DFT results

crystal & case & functional & remark & result \\
\hline
COH(a) → CO(a) + H(a) on the Al-terminated (110) face of Al$_{3}$Ti & - & r²SCAN+rVV10//rev-vdW-DF2 & the same calculation in rev-vdW-DF2 missed its lab check & transition-state energy relative to the adsorbed reactant 0.72 eV \\
the reaction SiClI3* → SiClI2* + I* on Si-terminated ZrSi2(021) (axes c < a < b) & - & r²SCAN+rVV10//rev-vdW-DF2 & the same calculation in rev-vdW-DF2 missed its lab check; the path may rise further; only an estimate, as no saddle converged; the top lies below the separated reactants or products & transition-state energy relative to the adsorbed reactant -0.10 eV; energy of the activated complex relative to the reactant in the gas phase -0.77 eV \\
the reaction TiCpCl3* → TiCpCl2* + Cl* on Si-terminated C54-TiSi2(111) & - & r²SCAN+rVV10//rev-vdW-DF2 & the same calculation in rev-vdW-DF2 missed its lab check & transition-state energy relative to the adsorbed reactant 0.43 eV; energy of the activated complex relative to the reactant in the gas phase -0.17 eV \\
reaction Mo(C6H6)2* → Mo(cyclo[CCHCHCHCHCH])(C6H6)* + H* on Si-terminated hexagonal MoSi2(10-11) & - & RPBE//rev-vdW-DF2 & - & transition-state energy relative to the adsorbed reactant 1.83 eV; energy of the activated complex relative to the reactant in the gas phase 1.60 eV \\
*CH$_{2}$CO → *CH$_{2}$C + *O over Ru(10-11) & - & RPBE//rev-vdW-DF2 & - & transition-state energy relative to the adsorbed reactant 0.85 eV; energy of the activated complex relative to the reactant in the gas phase -0.65 eV \\
CH$_{3}$O(a) → CH$_{3}$(a) + O(a) on RhAl(110)-Al/Rh & - & r²SCAN+rVV10//rev-vdW-DF2 & the same calculation in rev-vdW-DF2 missed its lab check & transition-state energy relative to the adsorbed reactant 1.36 eV \\
Al(N(CH$_{3}$)$_{2}$)(CH$_{3}$)$_{2}$(ad) dissociation to Al(CH$_{3}$)$_{2}$(ad) + N(CH$_{3}$)$_{2}$(ad) over Al$_{3}$Ta(110) (Al termination) & - & optB88-vdW//rev-vdW-DF2 & the same calculation in rev-vdW-DF2 missed its lab check & transition-state energy relative to the adsorbed reactant 0.85 eV; energy of the activated complex relative to the reactant in the gas phase -1.10 eV \\
SiCl$_{2}$F(a) → SiClF(a) + Cl(a) on the Si-terminated (10-12) face of TaSi$_{2}$ & - & RPBE//rev-vdW-DF2 & - & transition-state energy relative to the adsorbed reactant 0.29 eV \\
SiF$_{2}$CH$_{3}$* → CH$_{3}$* + SiF$_{2}$* on Si-terminated CoSi$_{2}$(111) & - & RPBE//rev-vdW-DF2 & - & transition-state energy relative to the adsorbed reactant 0.82 eV \\
reaction cyclo[C(CC)CCHCHCH]* → cyclo[CCCHCHCH]* + C2* on Al/Ir-terminated IrAl(110) & - & rev-vdW-DF2 & this method missed its lab check; a much lower path may exist & transition-state energy relative to the adsorbed reactant 1.66 eV \\
*CCHCHCHCO → *CCHCHCHC + *O over Rh(111) & - & r²SCAN+rVV10//rev-vdW-DF2 & the same calculation in rev-vdW-DF2 missed its lab check; the slab's lower magnetic state isn't used & transition-state energy relative to the adsorbed reactant 1.49 eV \\
the reaction SiH2N(C(CH3)(NCH(CH3)2))(CH(CH3)2)* → iPr-amd* + SiH2* on Co/Si-terminated CoSi(100) & iPr-amd: N,N'-diisopropylacetamidinate & r²SCAN+rVV10//rev-vdW-DF2 & the same calculation in rev-vdW-DF2 missed its lab check; the slab's lower magnetic state isn't used & transition-state energy relative to the adsorbed reactant 0.06 eV \\
process Ti(NH$_{2}$)Br(a) → Ti(HBr)(NH)(a) at the N/Ti-terminated TiN(100) surface & - & RPBE//rev-vdW-DF2 & - & transition-state energy relative to the adsorbed reactant 2.97 eV \\
elementary step cyclo[CCCH$_{2}$CHCHCHCHCH]* → cyclo[CCCHCHCHCHCHCH]* + H* over Si-terminated IrSi(011) (lattice parameters b < a < c) & - & optB88-vdW//rev-vdW-DF2 & the same calculation in rev-vdW-DF2 missed its lab check; the barrier may be far too high, as the path may not begin at the reactant's lowest pose & transition-state energy relative to the adsorbed reactant 1.62 eV \\
formation of cyclo[CH$_{2}$CH$_{2}$CH$_{2}$CH$_{2}$CH]* and H* from cyclo[CH$_{2}$CH$_{2}$CH$_{2}$CH$_{2}$CH$_{2}$]* on the W(110) facet & - & RPBE//rev-vdW-DF2 & the reactant is unbound in this method, so this means little & transition-state energy relative to the adsorbed reactant 0.73 eV \\
decomposition of adsorbed BH$_{2}$OCH(CH$_{2}$N(CH$_{3}$)$_{2}$)(CH$_{3}$) to adsorbed 1-dimethylamino-2-propoxide and adsorbed BH$_{2}$ on Ni(111) & dmap: 1-dimethylamino-2-propoxide & r²SCAN+rVV10//rev-vdW-DF2 & the same calculation in rev-vdW-DF2 missed its lab check & transition-state energy relative to the adsorbed reactant 0.89 eV; energy of the activated complex relative to the reactant in the gas phase -1.19 eV \\